Computed values

With PET-OMat-S+D3(BJ) (machine-learned potential), we obtain for W2MoS6 (space group Cm) (+2.4% biaxial strain in the (001) plane, other dimensions held) an elastic strain energy of 8.903 meV/atom and a half-trace of the in-plane stress tensor (compression negative) of 3.151 GPa.
Calculations on HfMo₂O₈ (hafnium molybdate) (space group No. 164) ((0001) plane strained biaxially by -1.2%) with HSE06+D3 yield a calculated direct band gap of 4.941 eV, an elastic strain energy of 1.939 meV/atom and a half-trace of the in-plane stress tensor (compression negative) of -1.602 GPa.